DFT results

Q: What does DFT-PBEsol give for F atom adsorption on the (111) surface of rhodium (Rh) (No. 225) (unreconstructed, with the B step (close-packed, with a triangular microfacet), on the vicinal (332) surface with terraces 12.3 Å wide, one F per 8.0 Å of step) (remark: the same calculation in r2SCAN+rVV10 missed its lab check)?
A: The step binding energy (most stable step site vs. most stable terrace site, positive if the step is favored) is 0.39 eV, the change in step energy per unit length on moving F from the terrace to the step is -49 meV/Å, the base-10 logarithm of the occupation of the most favourable step site relative to the most favourable terrace site (dilute Boltzmann approximation, 25 °C) is 6.7, the base-10 logarithm of the occupation of the most favourable step site relative to the most favourable terrace site (dilute Boltzmann approximation, 200 °C) is 4.2 and the base-10 logarithm of the occupation of the most favourable step site relative to the most favourable terrace site (dilute Boltzmann approximation, 400 °C) is 2.9.

Q: What does DFT-PBEsol give for a foreign Ru atom on the (110) crystal face of tungsten (W) (No. 229) (unreconstructed, with the step along [1-11], on the vicinal (5 4 -1) surface with terraces 11.6 Å wide, one Ru per 8.2 Å of step) (remark: the same calculation in r2SCAN+rVV10 missed its lab check)?
A: The step binding energy (most stable step site vs. most stable terrace site, positive if the step is favored) is 0.36 eV, the change in step energy per unit length on moving Ru from the terrace to the step is -44 meV/Å, the base-10 logarithm of the occupation of the most favourable step site relative to the most favourable terrace site (dilute Boltzmann approximation, 25 °C) is 6.1, the base-10 logarithm of the occupation of the most favourable step site relative to the most favourable terrace site (dilute Boltzmann approximation, 200 °C) is 3.8 and the base-10 logarithm of the occupation of the most favourable step site relative to the most favourable terrace site (dilute Boltzmann approximation, 400 °C) is 2.7.